First-principles data

formula; space group; method; remark; result
Na15W4O20; P-1; r2SCANh; the magnetic order is undecided; "largest atomic moment 0.72 μB; magnetisation 0.02 T; lead of parallel spins over the best other order 0.0 meV per magnetic atom"
tetragonal Pd7IrCo2; P4/mmm, No. 123; r²SCAN; -; "largest atomic moment 2.28 μB; magnetisation 0.63 T; size of the spin polarisation at Fermi level 64 %; lead of parallel spins over the best other order 15.5 meV per magnetic atom"
TaMnIr2; P4/mmm; r²SCAN; -; "largest atomic moment 3.82 μB; magnetisation 0.00 T; size of the spin polarisation at Fermi level 0.00 %; lead of parallel spins over the best other order -78 meV per magnetic atom"
triclinic Al7FeAg16B8O32; P1, No. 1; r²SCAN; the magnetic order is undecided; "largest atomic moment 3.63 μB; magnetisation 0.08 T; lead of parallel spins over the best other order 0.0 meV per magnetic atom"
Ba6MnNb4O18; R-3m; r²SCAN; -; "largest atomic moment 2.56 μB; magnetisation 0.00 T; lead of parallel spins over the best other order -7 meV per magnetic atom"
monoclinic V2NiF12; P2_1, No. 4; r2SCAN+U+rVV10; the magnetic order is undecided; "largest atomic moment 1.75 μB; magnetisation 0.13 T; lead of parallel spins over the best other order 0.0 meV per magnetic atom"
monoclinic ZnCo2; P2_1/m, No. 11; r²SCAN; -; "largest atomic moment 1.87 μB; magnetisation 1.14 T; size of the spin polarisation at Fermi level 56 %; lead of parallel spins over the best other order 51.2 meV per magnetic atom"
monoclinic Ta3TiLiN5; C2/m, No. 12; r²SCAN; the magnetic order is undecided; "largest atomic moment 0.12 μB; magnetisation 0.01 T; size of the spin polarisation at Fermi level 14 %; lead of parallel spins over the best other order 0.7 meV per magnetic atom"
monoclinic MoBi31As16S32; Pm, No. 6; r2SCAN+rVV10; -; "largest atomic moment 1.96 μB; magnetisation 0.00 T; lead of parallel spins over the best other order -2 meV per magnetic atom"
Ca4TlN; Cmcm; r2SCAN+rVV10; -; "largest atomic moment 0.08 μB; magnetisation 0.02 T; size of the spin polarisation at Fermi level 42 %; lead of parallel spins over the best other order 57 meV per magnetic atom"
rhombohedral Ag3Cl4; R-3m, No. 166; r2SCAN+rVV10; the magnetic order is undecided; "largest atomic moment 0.12 μB; magnetisation 0.05 T; size of the spin polarisation at Fermi level 36 %; lead of parallel spins over the best other order 0.6 meV per magnetic atom"
triclinic TiGe6NbMoF24; P-1, No. 2; r2SCAN+U+rVV10; the magnetic order is undecided; "largest atomic moment 1.74 μB; magnetisation 0.07 T; lead of parallel spins over the best other order 0.0 meV per magnetic atom"